Relaxed structures from a DFT study of Ta on Pt's site at the 1/2⟨110⟩ 60° dislocation in Pt (Fm-3m)

They can include metastable forms and reference structures, such as a clean host or a free molecule. Learned potentials proposed many of the starting structures, and made any amorphous part.

The defect in the dipole's cell (Pt629Ta), relaxed in PBEsol with the first 417 atoms held:
630
Lattice="42.2779 0 -0.6929 1.1936 27.1104 0.6847 0 0 8.3149" pbc="T T T"
Pt 19.886 1.14 -0.294
Pt 40.86 10.074 -0.264
Pt 42.398 12.442 -0.335
Pt 14.929 1.365 -0.198
Pt 28.166 5.28 -0.194
Pt 23.306 5.441 -0.23
Pt 25.012 7.633 -0.173
Pt 39.349 7.726 -0.17
Pt 36.134 9.88 -0.16
Pt 41.211 3.319 -0.053
Pt 37.839 5.403 -0.083
Pt 29.799 7.508 -0.136
Pt 34.577 7.553 -0.115
Pt 31.403 9.778 -0.118
Pt 26.667 9.852 -0.117
Pt 23.578 12.271 -0.046
Pt 20.491 14.74 0.061
Pt 22.11 16.962 0.119
Pt 6.497 8.136 0.16
Pt 19.104 19.406 0.208
Pt 20.867 21.591 0.25
Pt 3.283 10.302 0.276
Pt 22.611 23.738 0.27
Pt 1.832 7.935 0.397
Pt 19.376 26.111 0.375
Pt 3.902 3.552 0.641
Pt 0.425 5.613 0.55
Pt 2.385 1.282 0.67
Pt 5.384 5.79 0.67
Pt 7.409 1.505 0.841
Pt 22.359 1.022 1.047
Pt 17.409 1.259 1.143
Pt 24.053 3.176 1.091
Pt 12.444 1.446 1.191
Pt 19.124 3.394 1.151
Pt 9.064 3.68 1.159
Pt 30.59 5.237 1.244
Pt 25.738 5.352 1.16
Pt 20.866 5.542 1.173
Pt 15.929 5.752 1.247
Pt 27.405 7.556 1.227
Pt 22.625 7.728 1.214
Pt 41.734 7.829 1.162
Pt 38.498 9.97 1.181
Pt 14.135 3.605 1.255
Pt 35.419 5.313 1.308
Pt 40.266 5.507 1.277
Pt 10.762 5.854 1.346
Pt 32.19 7.507 1.269
Pt 36.963 7.631 1.253
Pt 17.899 7.949 1.26
Pt 13.284 8.148 1.343
Pt 29.034 9.793 1.27
Pt 33.769 9.811 1.255
Pt 24.306 9.941 1.27
Pt 19.616 10.17 1.302
Pt 25.925 12.167 1.324
Pt 42.171 1.156 1.377
Pt 8.763 8.133 1.436
Pt 14.958 10.408 1.369
Pt 21.236 12.392 1.36
Pt 16.558 12.638 1.411
Pt 22.828 14.614 1.423
Pt 2.049 26.11 1.411
Pt 7.009 26.345 1.436
Pt 10.299 10.499 1.458
Pt 11.866 12.784 1.473
Pt 18.149 14.861 1.467
Pt 13.451 15.044 1.499
Pt 8.742 15.061 1.545
Pt 19.773 17.083 1.526
Pt 15.062 17.283 1.539
Pt 10.327 17.362 1.539
Pt 7.154 19.589 1.536
Pt 3.893 21.74 1.505
Pt 8.726 21.892 1.52
Pt 5.439 24.047 1.453
Pt 5.625 10.413 1.583
Pt 7.17 12.741 1.56
Pt 4.032 14.919 1.631
Pt 5.595 17.263 1.58
Pt 21.477 19.298 1.577
Pt 2.381 19.417 1.591
Pt 16.719 19.502 1.596
Pt 11.931 19.631 1.558
Pt 13.566 21.857 1.617
Pt 10.327 24.161 1.561
Pt 4.186 8.041 1.68
Pt 0.937 10.184 1.742
Pt 2.468 12.557 1.679
Pt 18.426 21.693 1.653
Pt 20.14 23.853 1.695
Pt 15.229 24.049 1.711
Pt 21.849 25.993 1.715
Pt 11.971 26.372 1.709
Pt 16.908 26.219 1.792
Pt 2.878 5.714 1.933
Pt 1.406 3.435 2.005
Pt 4.893 1.414 2.082
Pt 6.46 3.672 2.175
Pt 42.398 12.442 2.437
Pt 19.886 1.14 2.478
Pt 9.943 1.492 2.474
Pt 21.594 3.28 2.498
Pt 23.306 5.441 2.541
Pt 40.859 10.074 2.507
Pt 14.929 1.365 2.573
Pt 16.637 3.508 2.587
Pt 28.166 5.28 2.577
Pt 18.411 5.65 2.59
Pt 8.079 5.824 2.644
Pt 29.799 7.508 2.636
Pt 25.012 7.633 2.599
Pt 39.349 7.726 2.602
Pt 20.252 7.835 2.617
Pt 36.134 9.88 2.612
Pt 41.211 3.319 2.719
Pt 11.615 3.668 2.662
Pt 37.839 5.403 2.688
Pt 13.394 5.828 2.683
Pt 34.577 7.553 2.657
Pt 15.576 8.061 2.684
Pt 31.403 9.778 2.654
Pt 26.667 9.852 2.654
Pt 21.955 10.049 2.667
Pt 17.285 10.295 2.717
Pt 23.578 12.271 2.726
Pt 11.017 8.177 2.773
Pt 12.629 10.482 2.798
Pt 18.898 12.518 2.77
Pt 14.214 12.732 2.826
Pt 20.491 14.74 2.833
Pt 2.986 23.939 2.84
Pt 4.534 26.236 2.789
Pt 6.497 8.136 2.932
Pt 7.97 10.47 2.898
Pt 9.519 12.784 2.899
Pt 15.803 14.967 2.87
Pt 11.096 15.078 2.904
Pt 22.11 16.962 2.891
Pt 17.423 17.193 2.923
Pt 7.96 17.331 2.938
Pt 12.695 17.344 2.923
Pt 4.767 19.512 2.939
Pt 9.541 19.634 2.925
Pt 6.312 21.83 2.886
Pt 11.142 21.902 2.95
Pt 7.883 24.131 2.87
Pt 9.486 26.403 2.935
Pt 3.283 10.302 3.048
Pt 4.817 12.664 3.001
Pt 6.387 15.004 2.968
Pt 3.231 17.173 3.01
Pt 19.104 19.406 2.98
Pt 14.325 19.58 2.967
Pt 20.867 21.591 3.021
Pt 15.994 21.783 3.035
Pt 22.611 23.738 3.042
Pt 12.779 24.121 3.044
Pt 1.679 14.814 3.077
Pt 17.681 23.958 3.103
Pt 19.376 26.111 3.147
Pt 1.832 7.935 3.169
Pt 14.443 26.308 3.173
Pt 0.425 5.613 3.322
Pt 2.385 1.282 3.441
Pt 3.902 3.552 3.412
Pt 5.385 5.79 3.442
Pt 7.409 1.505 3.613
Pt 22.359 1.022 3.818
Pt 17.409 1.259 3.915
Pt 24.053 3.176 3.863
Pt 19.124 3.394 3.923
Pt 9.064 3.68 3.931
Pt 25.738 5.352 3.931
Pt 20.866 5.543 3.944
Pt 41.734 7.829 3.933
Pt 12.444 1.446 3.963
Pt 14.135 3.605 4.027
Pt 30.59 5.237 4.016
Pt 40.266 5.507 4.048
Pt 15.929 5.752 4.018
Pt 32.19 7.507 4.04
Pt 27.405 7.556 3.998
Pt 36.963 7.631 4.025
Pt 22.625 7.728 3.986
Pt 17.9 7.949 4.032
Pt 29.034 9.793 4.042
Pt 33.769 9.811 4.026
Pt 24.306 9.941 4.042
Pt 38.498 9.97 3.953
Pt 42.171 1.156 4.149
Pt 35.419 5.313 4.079
Pt 10.763 5.854 4.118
Pt 13.284 8.148 4.114
Pt 19.616 10.17 4.074
Pt 14.958 10.408 4.14
Pt 25.925 12.167 4.095
Pt 21.236 12.392 4.132
Pt 8.763 8.133 4.208
Pt 10.299 10.499 4.23
Pt 16.558 12.638 4.183
Pt 11.866 12.784 4.245
Pt 22.828 14.614 4.195
Pt 18.149 14.861 4.239
Pt 5.439 24.047 4.225
Pt 2.049 26.11 4.182
Pt 7.009 26.345 4.208
Pt 7.17 12.741 4.331
Pt 13.451 15.044 4.271
Pt 8.742 15.061 4.316
Pt 19.773 17.083 4.298
Pt 15.062 17.283 4.311
Pt 10.327 17.362 4.311
Pt 21.477 19.298 4.349
Pt 7.153 19.589 4.308
Pt 11.931 19.631 4.33
Pt 3.893 21.74 4.277
Pt 8.726 21.892 4.292
Pt 10.327 24.161 4.332
Pt 5.625 10.413 4.355
Pt 2.468 12.557 4.45
Pt 4.032 14.919 4.403
Pt 5.595 17.263 4.352
Pt 2.381 19.417 4.362
Pt 16.719 19.502 4.367
Pt 18.426 21.693 4.425
Pt 13.566 21.857 4.389
Pt 4.186 8.041 4.452
Pt 0.937 10.184 4.514
Pt 20.14 23.853 4.467
Pt 15.229 24.049 4.482
Pt 21.849 25.992 4.487
Pt 11.971 26.372 4.48
Pt 16.908 26.219 4.564
Pt 2.878 5.714 4.705
Pt 1.406 3.435 4.777
Pt 4.894 1.414 4.854
Pt 6.46 3.672 4.947
Pt 19.886 1.14 5.25
Pt 9.943 1.492 5.246
Pt 42.398 12.442 5.208
Pt 14.929 1.365 5.345
Pt 21.594 3.28 5.27
Pt 28.166 5.28 5.349
Pt 23.306 5.441 5.313
Pt 40.859 10.074 5.279
Pt 16.638 3.508 5.359
Pt 11.615 3.668 5.433
Pt 18.412 5.65 5.362
Pt 8.079 5.824 5.416
Pt 29.799 7.508 5.408
Pt 25.012 7.633 5.37
Pt 34.577 7.553 5.428
Pt 39.349 7.726 5.373
Pt 20.252 7.835 5.389
Pt 31.403 9.778 5.425
Pt 26.667 9.852 5.426
Pt 36.134 9.88 5.384
Pt 21.955 10.049 5.439
Pt 41.211 3.319 5.491
Pt 37.839 5.403 5.46
Pt 13.394 5.828 5.455
Pt 15.576 8.061 5.456
Pt 11.017 8.177 5.545
Pt 17.285 10.295 5.489
Pt 23.578 12.271 5.498
Pt 18.898 12.518 5.542
Pt 12.629 10.482 5.569
Pt 14.214 12.732 5.597
Pt 20.491 14.74 5.604
Pt 15.803 14.967 5.641
Pt 2.986 23.939 5.612
Pt 7.883 24.131 5.642
Pt 4.534 26.236 5.56
Pt 6.497 8.136 5.703
Pt 7.97 10.47 5.67
Pt 9.519 12.784 5.67
Pt 6.387 15.004 5.739
Pt 11.096 15.078 5.675
Pt 22.11 16.962 5.663
Pt 17.423 17.193 5.695
Pt 7.96 17.331 5.71
Pt 12.695 17.344 5.695
Pt 4.767 19.512 5.711
Pt 9.541 19.634 5.697
Pt 14.325 19.58 5.739
Pt 6.312 21.83 5.658
Pt 11.142 21.902 5.722
Pt 9.486 26.403 5.706
Pt 3.283 10.302 5.819
Pt 4.817 12.664 5.772
Pt 1.679 14.814 5.848
Pt 3.231 17.173 5.782
Pt 19.104 19.406 5.751
Pt 20.867 21.591 5.793
Pt 15.994 21.783 5.807
Pt 22.61 23.738 5.813
Pt 12.779 24.121 5.815
Pt 1.832 7.935 5.94
Pt 17.68 23.958 5.875
Pt 19.376 26.111 5.919
Pt 14.443 26.308 5.944
Pt 0.425 5.613 6.093
Pt 2.385 1.282 6.213
Pt 3.902 3.552 6.184
Pt 5.385 5.79 6.213
Pt 7.409 1.505 6.384
Pt 22.359 1.022 6.59
Pt 24.053 3.176 6.634
Pt 17.409 1.259 6.687
Pt 12.444 1.446 6.735
Pt 19.124 3.394 6.695
Pt 9.064 3.68 6.702
Pt 25.738 5.352 6.703
Pt 20.866 5.543 6.716
Pt 41.734 7.829 6.705
Pt 38.498 9.97 6.725
Pt 14.135 3.605 6.798
Pt 30.59 5.237 6.788
Pt 40.266 5.507 6.82
Pt 15.929 5.752 6.79
Pt 32.19 7.507 6.812
Pt 27.405 7.556 6.77
Pt 36.963 7.631 6.797
Pt 22.625 7.728 6.758
Pt 17.9 7.949 6.803
Pt 29.034 9.793 6.814
Pt 33.769 9.811 6.798
Pt 24.306 9.941 6.814
Pt 19.616 10.17 6.846
Pt 42.171 1.156 6.921
Pt 35.419 5.313 6.851
Pt 10.762 5.854 6.889
Pt 13.284 8.148 6.886
Pt 14.958 10.408 6.912
Pt 25.925 12.167 6.867
Pt 21.236 12.392 6.904
Pt 8.763 8.133 6.98
Pt 10.299 10.499 7.002
Pt 16.558 12.638 6.954
Pt 11.866 12.784 7.017
Pt 22.828 14.614 6.966
Pt 18.149 14.861 7.011
Pt 13.451 15.044 7.042
Pt 3.893 21.74 7.048
Pt 5.439 24.047 6.996
Pt 2.049 26.11 6.954
Pt 7.009 26.345 6.979
Pt 5.625 10.413 7.126
Pt 7.17 12.741 7.103
Pt 8.742 15.061 7.088
Pt 19.773 17.083 7.07
Pt 5.595 17.263 7.123
Pt 15.062 17.283 7.083
Pt 10.327 17.362 7.083
Pt 21.477 19.298 7.12
Pt 2.381 19.417 7.134
Pt 16.719 19.502 7.139
Pt 7.153 19.589 7.08
Pt 11.931 19.631 7.101
Pt 8.726 21.892 7.063
Pt 10.327 24.161 7.104
Pt 4.186 8.041 7.224
Pt 2.468 12.557 7.222
Pt 4.032 14.919 7.174
Pt 18.426 21.693 7.196
Pt 13.566 21.857 7.16
Pt 20.14 23.853 7.239
Pt 0.937 10.184 7.286
Pt 15.229 24.049 7.254
Pt 21.849 25.992 7.259
Pt 16.908 26.219 7.336
Pt 11.971 26.372 7.252
Pt 1.406 3.435 7.549
Pt 2.878 5.714 7.477
Pt 4.893 1.414 7.625
Pt 6.46 3.672 7.718
Pt 9.943 1.492 8.018
Pt 21.594 3.28 8.042
Pt 16.637 3.508 8.131
Pt 18.411 5.65 8.134
Pt 11.615 3.668 8.205
Pt 8.079 5.824 8.187
Pt 13.393 5.828 8.227
Pt 20.252 7.835 8.16
Pt 15.576 8.061 8.227
Pt 21.955 10.049 8.211
Pt 11.017 8.177 8.317
Pt 17.285 10.295 8.261
Pt 12.629 10.482 8.341
Pt 18.898 12.518 8.314
Pt 4.533 26.236 8.332
Pt 7.97 10.47 8.442
Pt 14.214 12.732 8.369
Pt 9.519 12.784 8.442
Pt 15.803 14.967 8.413
Pt 11.096 15.078 8.447
Pt 6.312 21.83 8.429
Pt 2.986 23.939 8.384
Pt 7.883 24.131 8.414
Pt 4.817 12.664 8.544
Pt 6.387 15.004 8.511
Pt 17.423 17.193 8.467
Pt 7.96 17.331 8.482
Pt 12.695 17.344 8.467
Pt 4.767 19.512 8.483
Pt 9.541 19.634 8.468
Pt 14.325 19.58 8.511
Pt 11.142 21.902 8.493
Pt 9.485 26.403 8.478
Pt 1.679 14.814 8.62
Pt 3.231 17.173 8.554
Pt 15.994 21.783 8.578
Pt 17.68 23.958 8.647
Pt 12.779 24.121 8.587
Pt 14.443 26.308 8.716
Pt 24.826 0.91 -0.362
Pt 29.751 0.779 -0.318
Pt 26.499 3.085 -0.289
Pt 39.262 14.583 -0.251
Pt 31.397 2.994 -0.177
Pt 37.697 12.223 -0.208
Pt 34.725 0.809 -0.072
Pt 33.006 5.253 -0.106
Pt 28.277 12.09 -0.076
Pt 32.988 12.082 -0.121
Pt 34.561 14.405 -0.132
Pt 36.103 16.732 -0.144
Pt 39.686 1.02 0.012
Pt 36.299 3.097 -0.041
Pt 29.861 14.345 -0.046
Pt 25.169 14.496 0.013
Pt 31.437 16.632 -0.021
Pt 32.962 19.033 0.028
Pt 26.77 16.728 0.062
Pt 28.441 18.989 0.105
Pt 31.053 21.266 0.106
Pt 23.829 19.184 0.168
Pt 25.811 21.384 0.185
Pt 27.613 23.521 0.19
Pt 32.676 23.456 0.215
Pt 29.299 25.682 0.247
Pt 24.328 25.873 0.283
Pt 36.137 21.357 0.394
Pt 34.295 25.681 0.44
Pt 37.747 23.57 0.672
Pt 39.327 25.838 0.729
Pt 41.283 21.529 0.844
Pt 42.786 23.818 0.777
Pt 27.285 0.822 1.025
Pt 39.903 19.208 1.028
Pt 28.942 3.027 1.132
Pt 40.05 12.328 1.118
Pt 41.609 14.701 1.066
Pt 32.225 0.772 1.175
Pt 35.342 12.134 1.226
Pt 36.912 14.471 1.202
Pt 38.451 16.827 1.163
Pt 33.849 3.016 1.292
Pt 30.634 12.059 1.292
Pt 32.213 14.354 1.302
Pt 33.767 16.661 1.314
Pt 35.253 19.003 1.316
Pt 37.203 0.9 1.384
Pt 38.75 3.2 1.351
Pt 27.514 14.403 1.372
Pt 29.101 16.649 1.408
Pt 24.442 16.839 1.48
Pt 30.704 18.947 1.459
Pt 26.151 19.076 1.524
Pt 28.335 21.304 1.539
Pt 33.586 21.298 1.512
Pt 23.314 21.483 1.604
Pt 30.136 23.459 1.562
Pt 25.097 23.623 1.613
Pt 26.81 25.759 1.637
Pt 0.871 17.071 1.687
Pt 31.771 25.679 1.693
Pt 35.198 23.519 1.807
Pt 36.82 25.732 2.024
Pt 41.832 25.975 2.122
Pt 38.807 21.43 2.167
Pt 40.303 23.691 2.159
Pt 42.277 19.316 2.333
Pt 24.825 0.91 2.409
Pt 29.735 0.807 2.455
Pt 26.499 3.085 2.484
Pt 39.262 14.581 2.522
Pt 40.796 16.957 2.459
Pt 37.565 19.088 2.549
Pt 31.399 2.999 2.596
Pt 37.697 12.218 2.566
Pt 34.564 14.385 2.644
Pt 36.106 16.724 2.632
Pt 34.723 0.807 2.698
Pt 36.299 3.095 2.729
Pt 33.007 5.253 2.666
Pt 28.278 12.092 2.695
Pt 32.987 12.078 2.651
Pt 29.864 14.35 2.726
Pt 39.686 1.024 2.781
Pt 25.169 14.497 2.785
Pt 31.436 16.633 2.751
Pt 26.77 16.728 2.834
Pt 32.972 18.997 2.803
Pt 28.438 18.986 2.877
Pt 23.827 19.184 2.94
Pt 30.982 21.275 2.896
Pt 1.464 21.639 2.91
Pt 25.783 21.381 2.959
Pt 27.604 23.518 2.964
Pt 32.659 23.477 3.006
Pt 29.292 25.682 3.022
Pt 24.327 25.872 3.055
Pt 36.233 21.38 3.179
Pt 34.287 25.687 3.209
Pt 37.804 23.584 3.447
Pt 42.798 23.822 3.549
Pt 39.344 25.848 3.498
Pt 41.311 21.53 3.615
Pt 27.286 0.823 3.8
Pt 41.609 14.701 3.837
Pt 39.905 19.21 3.8
Pt 32.233 0.775 3.945
Pt 28.943 3.027 3.91
Pt 40.049 12.328 3.89
Pt 38.452 16.834 3.935
Pt 35.342 12.133 4.003
Pt 36.914 14.472 3.971
Pt 33.852 3.018 4.064
Pt 38.754 3.203 4.122
Pt 30.633 12.061 4.064
Pt 27.514 14.403 4.144
Pt 32.214 14.357 4.075
Pt 33.768 16.673 4.085
Pt 35.258 19.028 4.076
Pt 37.215 0.909 4.157
Pt 29.101 16.65 4.181
Pt 30.705 18.951 4.223
Pt 24.442 16.839 4.252
Pt 26.151 19.077 4.296
Pt 28.361 21.308 4.306
Pt 30.155 23.456 4.347
Pt 33.693 21.337 4.358
Pt 23.321 21.484 4.382
Pt 25.102 23.623 4.388
Pt 31.774 25.689 4.449
Pt 26.812 25.76 4.409
Pt 0.871 17.071 4.459
Pt 35.257 23.557 4.554
Pt 36.85 25.748 4.796
Pt 38.832 21.43 4.941
Pt 40.312 23.694 4.932
Pt 41.837 25.977 4.895
Pt 42.275 19.32 5.108
Pt 29.755 0.78 5.231
Pt 24.826 0.91 5.181
Pt 40.797 16.959 5.23
Pt 26.499 3.085 5.256
Pt 37.697 12.223 5.338
Pt 39.261 14.584 5.293
Pt 37.556 19.109 5.324
Pt 31.4 2.995 5.368
Pt 33.006 5.254 5.437
Pt 32.988 12.083 5.423
Pt 34.562 14.407 5.413
Pt 36.106 16.739 5.4
Pt 34.738 0.816 5.471
Pt 36.302 3.1 5.5
Pt 28.277 12.091 5.467
Pt 29.863 14.348 5.497
Pt 31.437 16.639 5.522
Pt 39.691 1.024 5.553
Pt 25.169 14.497 5.556
Pt 26.77 16.728 5.605
Pt 28.44 18.989 5.644
Pt 32.97 19.041 5.57
Pt 23.83 19.185 5.712
Pt 31.14 21.273 5.675
Pt 25.828 21.386 5.731
Pt 1.467 21.638 5.686
Pt 27.623 23.522 5.734
Pt 32.72 23.47 5.79
Pt 29.303 25.683 5.791
Pt 24.328 25.872 5.827
Pt 36.164 21.389 5.95
Pt 34.314 25.702 5.98
Pt 37.775 23.577 6.221
Pt 42.79 23.819 6.323
Pt 39.339 25.846 6.273
Pt 41.289 21.53 6.394
Pt 27.29 0.823 6.569
Pt 41.609 14.702 6.609
Pt 39.899 19.213 6.573
Pt 32.238 0.771 6.72
Pt 28.946 3.022 6.678
Pt 40.05 12.328 6.661
Pt 36.911 14.482 6.743
Pt 38.451 16.835 6.702
Pt 33.852 3.019 6.836
Pt 30.634 12.06 6.835
Pt 35.341 12.141 6.772
Pt 32.214 14.361 6.845
Pt 37.223 0.918 6.929
Pt 38.755 3.204 6.895
Pt 27.514 14.403 6.915
Pt 33.766 16.692 6.854
Pt 35.252 19.062 6.862
Pt 29.102 16.649 6.952
Pt 24.442 16.839 7.024
Pt 30.698 18.944 6.992
Pt 26.153 19.075 7.067
Pt 28.396 21.307 7.077
Ta 33.618 21.295 7.098
Pt 23.329 21.485 7.148
Pt 30.143 23.458 7.106
Pt 0.871 17.072 7.23
Pt 25.106 23.624 7.156
Pt 31.793 25.66 7.228
Pt 26.815 25.762 7.179
Pt 35.177 23.502 7.333
Pt 36.842 25.753 7.571
Pt 38.766 21.428 7.711
Pt 40.285 23.687 7.704
Pt 41.829 25.973 7.667
Pt 42.274 19.318 7.878
Pt 40.796 16.959 8.001
Pt 37.561 19.078 8.097
Pt 1.459 21.638 8.456
